{"compound": "Pb3GeBr8", "space_group": "R-3m", "method": "vdW-DF3-opt2", "potential well depth ΔE of the polar state [meV atom⁻¹]": 0.0, "ferroelectric switching barrier [meV atom⁻¹]": 0.0}
{"compound": "FeCo2P6", "space_group": "Pnnm", "method": "r2SCAN", "density [g/cm^3]": 5.17, "energy above the lowest-energy combination of other phases [meV atom⁻¹]": 30, "atomisation energy per atom [eV per atom]": 4.30}
{"compound": "Pb2Sm2O7", "space_group": "Fd-3m", "method": "r2SCAN", "remark": "4f moments left out", "net magnetic moment μ [μ_B/atom]": 0.00}
{"compound": "CsIn(SeO3)2", "space_group": "R-3m", "method": "r2SCAN+rVV10", "atomic volume [Å^3/atom]": 17.6}
{"compound": "CsNaTiO3", "space_group": "Cmcm", "method": "r2SCAN", "formation energy from the elements [eV per atom]": -2.64}
{"compound": "CaScO2", "space_group": "R-3m", "system": "wavelength: 633, thickness: 10", "method": "r2SCAN, from the optical spectrum", "free-carrier plasma frequency ω_p [eV]": 5.06}
{"compound": "Cs2PdI4", "space_group": "Immm", "method": "r2SCAN+rVV10", "formation energy from the elements [eV per atom]": -1.02}
{"compound": "Sb(SO4)Cl", "space_group": "P-1", "method": "r2SCAN+rVV10", "density [g/cm^3]": 3.41, "atomisation energy per atom [eV per atom]": 4.00}